With DFT-HSE06, we obtain for Tc_Ge in tetragonal GeO2 (charge +1, spin 1, about C2h symmetry, nucleus: Tc with 6 O at 1.91 to 1.94 Å, part of the defect and with the most spin) (remark: transition-metal guests' couplings missed their lab check; the ground state is unsure; the orbital term is left out, and may be large) an a_iso for technetium-99 of -292 MHz and a ⁹⁹Tc dipolar hyperfine constant b (A∥ = a + 2b) of 59.7 MHz.